Calculated properties

With r2SCAN+rVV10, we obtain for parallel two-layer InSe with the top layer sliding from BccB to CaaC over an AbbA bottom layer (at -2% biaxial strain, sites lettered from the bottom, anions in capitals) (remark: this method missed its lab check) a shear domain wall width (Frenkel-Kontorova model) of 3.85 nm.